Crystal; Space group; Case; Functional; Remark; Result
ordered Rb0.5Na0.5MgAs; P4mm; -; r²SCAN; -; calculated Eg (direct) 1.362 eV
MgZr3; Pmm2; -; r2SCAN+SOC; doubtful: the average over energy may be far from the value at the Fermi level itself, and can even change the other way; DOS near EF (about ±0.2 eV) 1.052 states/eV per atom
LiNbO3-type ZnGeO3; -; +2% [11-20] uniaxial strain; GGA-PBEsol; -; "E_strained − E_unstrained 3.549 meV per atom; uniaxial stress (+ tensile, − compressive) 5.938 GPa"
TaInS2; P-6m2; -; WC; -; "DOS near EF (about ±0.2 eV) 0.322 states/eV per atom; mean Fermi speed 4.995 10⁵ m/s"
Al2NP; P-4m2; -2.4% uniaxial strain along [100]; r²SCAN; doubtful: the average over energy may be far from the value at the Fermi level itself, and can even change the other way; DOS near EF (about ±0.2 eV) 0.082 states/eV per atom
BeCd2SeTe2; P3m1; -; PET-OMAD-S (machine-learned potential); -; "Hill-averaged shear modulus GH 13.22 GPa; polycrystalline Young's modulus (Hill) 36.17 GPa; second-order elastic constant C11 55.65 GPa; second-order elastic constant C12 37.26 GPa; second-order elastic constant C13 34.50 GPa; second-order elastic constant C33 100.0 GPa"
Ba2AuCu; Fm-3m; -; GGA-PBEsol; doubtful; mean Fermi speed 4.657 10⁵ m/s
LaZn2Sb; P4/mmm; -; GGA-PBEsol; -; "DOS near EF (about ±0.2 eV) 0.463 states/eV per atom; mean Fermi speed 5.716 10⁵ m/s; Hill-averaged shear modulus GH 34.30 GPa; polycrystalline Young's modulus (Hill) 86.56 GPa; second-order elastic constant C11 114.2 GPa; second-order elastic constant C12 63.53 GPa"